First-principles data

r2SCAN ΔSCF on HSE06+D3(BJ) geometries predicts that an S atom (bonded to 3 Mo at 2.35 to 2.37 Å; 3.1 Å from the defect's centre; 1.5 Å into the monolayer MoS2 from the other interface) at an S vacancy (charge -2; spin moment 2 μB; 1.5 Å into the monolayer MoS2 from the interface) in a stack of amorphous HfO2 on monolayer MoS2 (remark: atoms' shifts narrowly missed their lab check; one small model of the interface; the mean of any spin-split line) has a core-level S 2p binding-energy shift (relative to the mean line inside the monolayer MoS2 without the defect) of -0.95 eV.